According to HSE (25% exact exchange, 33% in cubic BN) defect energies in mass action, Be-doped BP (10^19.6 cm⁻³) grown at 1100 °C with an anion share of 0 (remark: in holes, at the solubility limit) has a common logarithm of the doping limit per cubic centimetre of 18.67.

At the DFT-r2SCAN level, Sc2CF2 (space group P-3m1) shows a mass per unit volume of 3.70 g/cm3, a signed distance to the hull of all other phases (positive above) of -63 meV/atom and a cohesion energy of 6.18 eV atom⁻¹.

At the DFT-r2SCAN level, H$_4$SrZn (space group I4$_1$/a) shows a ΔH$_f$ of -0.38 eV atom⁻¹.

At the r2SCAN+rVV10 level, Ba3Ti2SnO9 (space group P-3m1) shows a mass per unit volume of 6.53 g/cm3, a signed distance to the hull of all other phases (positive above) of 3 meV/atom and a cohesion energy of 6.22 eV atom⁻¹.